At the DFT-HSE06 level, cubic Na9NTe3 (space group Pm-3m) (remark: doubtful) shows a hole conductivity effective mass (directional harmonic mean) of 1.496 m_0.
According to DFT-r2SCAN, Ca4Mg2As2BiSb (space group Cm) (+0.5% uniaxial strain along [001]) has a hole conductivity effective mass (directional harmonic mean) of 0.465 m_0.
At the rev-vdW-DF2 level, hexagonal W2MoSe6 (space group P-6m2) shows a hole conductivity effective mass (directional harmonic mean) of 1.004 m_0.
According to MGGAC, InNbO4 (space group P2/c) (+1% biaxial strain in the (001) plane) has a hole conductivity effective mass (directional harmonic mean) of 2.015 m_0.